DFT-PBEsol gives orthorhombic AlNi2Pt3 (Cmmm) a calculated band gap of 0.00 eV.
HSEsol predicts that orthorhombic Ca2GeSe4 (Cmmm) has a calculated band gap of 0.35 eV.